Computed values

We ran the RPA on the volume (on r2SCAN's orbitals) on SnPtYLi [F-43m] and found that its V$_{0}$ (RPA) is 18.46 A^3/atom.